First-principles data

## GeS2 (No. 137), two-dimensional (2D) nanosheet, 4L
r2SCAN+D3(BJ) results
theoretical smallest direct gap: 1.830 eV

## thortveitite (Sc2Si2O7) (C2/m), (110) surface, 5.1 Å film
GGA-PBE results
theoretical smallest direct gap: 3.673 eV